Simulation summary

With LAK on r²SCAN geometries, we obtain for Si3Ge (P-4m2) with N on 1.04% of the Si sites (3.8×10²⁰ cm⁻³) (ordered alloy, periodic array of neutral dopants, site beside 4 Si, at the undoped r2SCAN lattice, site symmetry m, no spin-orbit coupling) (remark: not checked against measurements; another form is close in energy, and other methods may prefer it) a N character of the CBM of 0.0 % and a conduction band edge spin splitting (minority minus majority) of 0.005 eV.